Q: What does SevenNet-l3i5+D3(BJ) (machine-learned potential) give for triclinic Sn₃HfCa₄O₁₂ (P-1, No. 2)?
A: The bulk modulus K is 158 GPa.

Task: estimate the PBEsol result for a neutral O monovacancy (next to 2 Ti) in tetragonal TiPbO₃ (P4mm, No. 99) (30-atom supercell).
Answer: average outward breathing displacement of the defect's nearest neighbours 0.122 Å and largest displacement magnitude among host-lattice atoms 0.166 Å

Q: What does PBEsol give for tetragonal NbTiSr₂O₆ (I4/m, No. 87)?
A: The lattice parameter a is 5.578 Å, the cell length c is 7.940 Å, the crystal density is 5.540 g/cc, the average nearest-neighbor distance ⟨dNN⟩ is 2.112 Å and the average bond length from Sr to its 12 closest atoms is 2.797 Å.

Q: What does PBEsol give for monoclinic BiMn₂SbSe₄I₂ (Cm, No. 8)?
A: The net magnetic moment μ is 1.00 Bohr magnetons per atom.

Q: What does LDA give for substitutional Mg on the Ti site in hexagonal AlTaTi₂C₂ (P6₃/mmc, No. 194) (dopant: Mg, 8.33%)?
A: The electronic density of states near the Fermi level (within about 0.4 eV) is 0.349 states/eV per atom.

Task: estimate the PBEsol result for tetragonal In₅P₄Sb (I-4m2, No. 119).
Answer: calculated occupied-unoccupied gap 0.000 eV

Q: What does LDA+U give for wurtzite ZnO(10-10) (P6₃mc, No. 186) (11.2-Å-thick slab)?
A: The E_vac − E_CBM is 5.19 eV.
When the (10-10) surface of ZnO (P63mc) is measured, the electron affinity is 4.6 eV (single crystal, (10-10) face, sputtered and annealed, extrapolated to time zero after annealing, ARUPS).

Q: What does LDA give for tetragonal Zr₂HfN₃ (I4/mmm, No. 139)?
A: The electronic density of states near the Fermi level (within about 0.2 eV) is 0.314 states/eV per atom.

Q: What does rVV10 give for 1T'-MoTe₂?
A: The electronic density of states near the Fermi level (within about 0.4 eV) is 0.377 states/eV per atom.

Q: What does PBE give for substitutional Bi on the Ti site (site 1 of 2) in orthorhombic Ti₄ZrN₅ (Immm, No. 71) (dopant: Bi, 12.5%)?
A: The lattice parameter a is 3.134 Å, the b-axis lattice constant is 4.431 Å, the cell length c is 15.69 Å, the average distance from the dopant site to its 6 nearest neighbors is 2.372 Å and the change in cell volume per atom is 7.239 %.

Q: What does LDA give for rhombohedral AlGaO₃ (R-3c, No. 167) (remark: doubtful: it includes the strain energy of another functional's geometry)?
A: The ΔEf is -2.75 eV atom⁻¹.

Task: estimate the PBEsol result for a neutral As monovacancy (site 2 of 6) in triclinic GaInAs₂ (P1, No. 1) (24-atom simulation cell, with respect to the elemental phases).
Answer: formation enthalpy 2.42 eV

Q: What does r²SCAN+D3(BJ) give for sphalerite (ZnS)?
A: The Voigt–Reuss–Hill shear modulus is 36.73 GPa, the Young's modulus (Voigt–Reuss–Hill average) is 96.03 GPa, the second-order elastic constant C11 is 112.2 GPa, the second-order elastic constant C12 is 68.37 GPa, the second-order elastic constant C44 is 51.93 GPa and the Poisson's ratio (Voigt–Reuss–Hill average) is 0.307.
As measured, it has a shear modulus of 32.3 GPa (sphalerite, isotropic polycrystal average), a Young's modulus of 75 GPa (zincblende), a C11 of 101 GPa (zincblende, single crystal, 298 K), a C12 of 64.4 GPa (zincblende, single crystal, 298 K), a C44 of 44.6 GPa (sphalerite, single crystal, 298 K) and a Poisson's ratio of 0.31 (sphalerite).

Task: estimate the PET-MAD-S 1.6 (machine-learned potential) result for orthorhombic Mo₂WSi₆ (C222, No. 21).
Answer: V/N 13.3 Å³ per atom

Task: estimate the LDA result for a sheet of BiAlS3 (P3m1) (2 layers).
Answer: energy of cleavage 0.29 J m⁻²

Task: estimate the HSE06@PBE result for monoclinic AlGaIn₂O₆ (Cm, No. 8).
Answer: calculated VBM–CBM gap 3.11 eV